Within r2SCAN, the recoil ejection of H from the surface of Ge(110), with one H on each top Ge atom (kick along the outward normal to the H atom, which has 1 H-Ge bond to the surface and is outermost, 1.36 nm² cell at 0 K) (remark: Bader's method divides the host's own bonds unreliably) is found to have a mean Bader charge of the Ge bonded to it (before the kick) of 0.28 e.